Compound, Case, Theory, E_surf [J m-2]
2H-cadmium diiodide, (0001)-oriented surface, r2SCAN+rVV10, 0.10